Calculated properties

beta-Ga2O3, complex formed by calcium replacing gallium and an oxygen vacancy, charge 0, spin 1/2, on the O site with 3 Ga at a mean 1.91 Å and the Ga site with 6 O at a mean 2.00 Å, about C1 symmetry, nucleus: O with 3 Ga at 1.86 to 1.92 Å, 3.5 Å from the atom with the most spin
functional: PBEsol on HSE06 geometries
remark: this charge is never the stable one
isotropic ¹⁷O hyperfine coupling a: -20.9 MHz
axial ¹⁷O hyperfine coupling b (A∥ = a + 2b): -1.68 MHz
quadrupole coupling eQVzz/h of ¹⁷O: 6.96 MHz
net spin on the atom (in its Voronoi cell): 0.019 electrons

Nb, substitutional rhenium
functional: RPBE
remark: the same calculation in PBEsol missed its lab check
isotropic principal value of the elastic dipole (positive if it expands the crystal): -4.5 eV

bare Ti(0001), ordered monolayer of the amine C10H6F17N (R-NH2 → RNH2*, R = 1H,1H,2H,2H-perfluorodecyl), 3.37 molecules per nm², 1 per cell
functional: BEEF-vdW on rev-vdW-DF2 geometries
remark: this kind of calculation missed its lab check; r2SCAN+rVV10's magnetism here may be an artefact; such changes were mostly too negative; without spin, though the layer may be magnetic
change in work function on coating: -1.13 eV

adsorbate-free W(110), C atom (bonded to 2 H, N and C; one of 3 alike) of intact adsorbed Hf(NEtMe)4, areal coverage of 0.67 per square nanometer
functional: RPBE ΔSCF on r2SCAN+rVV10 geometries
remark: its lab check passed, but had no case like this
core-level C 1s binding energy (from the Fermi level, calibrated to one measured line): 285.58 eV

Al(CH3)2Cl* + CuCl* → Al(CH3)2Cl2* + Cu* on Al/Cu-terminated η2-CuAl(001) (b < c < a setting)
functional: r2SCAN+rVV10//rev-vdW-DF2
remark: the same calculation in rev-vdW-DF2 missed its lab check
activation barrier from the separately adsorbed reactants: 1.03 eV

monoclinic HfO2 (P2_1/c), complex formed by nitrogen replacing oxygen and zirconium replacing hafnium, charge 0, spin 1/2, on the O site with 3 Hf at a mean 2.08 Å, about C1 symmetry, nucleus: O with 3 Hf at 2.05 to 2.13 Å, 2.79 Å from the atom with the most spin
functional: r2SCAN on HSE06 geometries
remark: this charge is never the stable one
net spin on the atom (in its Voronoi cell): 0.032 electrons

2H-MoS2 (P63/mmc), Ta on Mo's site next to interstitial H, 2H polytype, at the measured lattice, charge 0, atom: Ta with 1 H at 1.92 Å and 6 S at 2.42 to 2.47 Å, part of the defect
functional: DFT-r2SCAN
Bader charge of Ta (ground state): 1.78 e

cubic NiAl (Pm-3m), randomly placed Zr atoms on Al sites, 24% of Al sites, equivalent to 11.8 per 100 total lattice sites
functional: DFT-PBEsol
typical distance from Zr to the nearest Zr: 3.06 Å
typical distance from Zr to the nearest Al: 2.91 Å
typical distance from Zr to the nearest Ni: 2.57 Å
typical distance from Al to the nearest Al: 2.82 Å
typical distance from Al to the nearest Ni: 2.45 Å
typical distance from Ni to the nearest Ni: 2.76 Å

interstitial H near the interface of SiO2 with GaN of either polarity, 1.5 Å into the amorphous SiO2 from interface 1, the Ga face, (0001), of GaN against SiO2, bonded to 1 O at charge +1, bonded to 1 Ga at charge -1
functional: DFT-r2SCAN
remark: one site in one model; the same calculation in HSE06 missed its lab check
transition level above valence band of GaN (+1/-1): 1.88 eV

a-ZrO2/a-Al2O3 interface with a nearby oxygen vacancy, z = 1.9 Å into a-Al2O3 (z = 0 at interface 1), bonding neighbors: 3 Al
functional: TASK
remark: one site in one model; a metastable level in HSE06; includes a wider rearrangement of the stack; not converged with the cell's size; the same calculation in HSE06 missed its lab check
transition level above valence band of amorphous ZrO2 (+1/0): 3.31 eV

4H-SiC, complex formed by gallium replacing silicon and sulfur replacing carbon, 4H polytype, charge 0, spin 1/2, on the hexagonal site of C and the hexagonal site of Si, about C1 symmetry, nucleus: Si with 3 C at 1.83 to 1.84 Å and 1 S at 2.19 Å, with the most spin
functional: DFT-HSE06
remark: may not be the lowest state of this charge; the cell is far too small for this state; sensitive to the k-mesh; the isotropic part lacks core polarization
principal ²⁹Si hyperfine value (smallest in size): -12.5 MHz
principal ²⁹Si hyperfine value (middle in size): -12.7 MHz
principal ²⁹Si hyperfine value (largest in size): -52.9 MHz

cubic Si (Fd-3m), interstitial Zn at the Frank partial of vacancy type, Burgers vector 1/3⟨111⟩, line along ⟨110⟩, fault plane (111), core structure: 5/7 ring, with every atom fourfold, one defect per 15.4 Å of line
functional: HSE06 on r2SCAN geometries
remark: the same calculation in r2SCAN missed its lab check
binding energy to the dislocation (positive if they attract, Fermi level 0.17 eV above the valence band): 1.01 eV
binding energy to the dislocation (positive if they attract, Fermi level 0.92 eV above the valence band): 1.59 eV

C_3≡Si• defect near the interface of SiO2 on the polar faces of 4H-SiC, 0.8 Å into the 4H-SiC from interface 1, the Si face, (0001), of 4H-SiC against SiO2, total charge 0, reaction: among the atoms of Si-H + H2S, a step that breaks Si-H and S-H and forms Si-H, Si-S and O-H
functional: DFT-r2SCAN
remark: one path at one site in one model; not checked against measurements
reaction energy (final less initial state): 0.98 eV

step NH3* → NH2* + H* on p-cymene-precovered Ru(10-15) (0.6 p-cymene/nm²), 1.69 nm² cell, cymene: p-cymene
functional: RPBE//rev-vdW-DF2
remark: the barrier may be too high, as the path starts above the reactants' lowest state; the search may have missed a lower arrangement of the layer; the clean surface's cell may differ in width
energy of the transition state less that on the clean surface, both relative to the gas: 0.14 eV

Cl substituting for Co at the coincidence interface of B20 CoSi(001) with bcc Ta(110), one solute atom per 1.15 nm², matched at 6:15 surface cells, rotated by 1°, Ta strained by 2.7% and -3.2%
functional: DFT-r2SCAN
remark: not checked against measurements; an idealized interface, with no sites tried inside the Ta; r2SCAN probably overstates its magnetism; the host has moments that may be an artifact; the interface was relaxed in a higher electronic state; the conductor would break within itself first
free-surface segregation energy from a substitutional site in bulk CoSi (negative if bound) (solute on the Ta fracture surface): -9.04 eV

adsorbate-free InAs(110), band of the antisymmetric C-H stretch of CH3 bonded to N (2 modes per cell) at the reacting site after the step SiMe3(NMe2) → SiMe3* + NMe2*, cell covering 1.6 square nanometres
functional: rev-vdW-DF2
remark: not checked against measurements; the product may have lower forms
infrared intensity (per cell, field normal to the surface): 4.6 km/mol

amorphous In-Zn-O with In:Zn = 1:1, O atom (bonded to 2 In and 2 Zn at 1.93 to 2.27 Å), pristine, quenched model 7
functional: r2SCAN with semicore states
remark: such values missed their lab check; a learned potential made the glass
quadrupole coupling C_Q of ¹⁷O: 2.58 MHz

a-SiO2 (4.1 OH/nm²), band of the rock of CH3 bonded to Si (mixed with the torsion of OH bonded to Si; the 2nd highest in wavenumber of 3 such; one mode per cell) at the reacting site after the step O-H* + SiMe3(OMe) → O-SiMe2(OMe)* + CH4, cell covering 1.5 square nanometres
functional: DFT-PBEsol
remark: not checked against measurements; one small patch, and a learned potential made the glass; the product may have lower forms
infrared intensity (per cell, field normal to the surface): 8.1 km/mol

solute In atom at the [1-10] symmetric tilt CSL boundary Σ27(115) in fcc Cu, solute on the Cu site 2.6 Å away from the interface plane, boundary area of 1.00 nm² per solute atom
functional: DFT-r2SCAN
remark: this method missed its lab check
segregation energy from a substitutional site in bulk Cu (negative if bound): -0.11 eV

oxygen vacancy (V_O) in amorphous indium aluminum oxide with In:Al = 2:1, averaged over sites
functional: DD-PBE0 + transition-state theory with r2SCAN prefactors
remark: a learned potential made the glass; not checked against measurements
log10 of the lowest-barrier hop's rate per second (charge +2, the vacancy moves, at 100 °C): 5.0
log10 of the lowest-barrier hop's rate per second (charge +2, the vacancy moves, at 250 °C): 7.4

AlN in the flat-layer P6_3/mmc-type hexagonal structure (planarity imposed), with Li on 2.08% and Hf on 4.17% of cation sites, fully relaxed Al45Hf2LiN48 supercell, one special quasi-random structure
functional: r2SCAN+rVV10
volume per cation site: 19.80 Å³
c/a ratio: 1.259

Cl-covered In0.5Ga0.5As(110) at a coverage of 5.5 Cl atoms/nm², starting from the clean surface, simulation cell with a 1.46 nm² cross-section parallel to the surface
functional: r2SCAN+rVV10
remark: a rebuilt layer, which a real surface needn't reach; the alloy is an ordered stand-in
mean Bader charge before the modification (surface In bonded to 1 Cl of the added atoms): 0.77 e
mean Bader charge after the modification (surface In bonded to 1 Cl of the added atoms): 0.98 e
mean length of the intact back bonds to As before the modification (surface In bonded to 1 Cl of the added atoms): 2.624 Å
mean length of the intact back bonds to As after the modification (surface In bonded to 1 Cl of the added atoms): 2.612 Å

an intermediate of the gas-phase oxidative addition RuCl4 + N2H4 → Ru(NH2)2Cl4, singlet, with both the old and the new bonds
functional: ωB97X-D3(BJ)
remark: spin-contaminated
N-N distance (bond that the reaction breaks): 1.42 Å
N-N Mayer bond order (bond that the reaction breaks): 1.08
Ru-N distance (bond that the reaction forms): 2.04 Å
Ru-N Mayer bond order (bond that the reaction forms): 0.54

single Mn adatom at a close-packed step on vicinal Ir(100)
functional: r2SCAN+rVV10
remark: this method missed its lab check on barriers
hopping barrier on the upper terrace: 0.745 eV
hopping barrier along the step's foot: 0.561 eV
barrier for descending the step by a hop, from its upper edge: 1.110 eV
Ehrlich-Schwoebel barrier by a hop (descent saddle less terrace saddle): 0.428 eV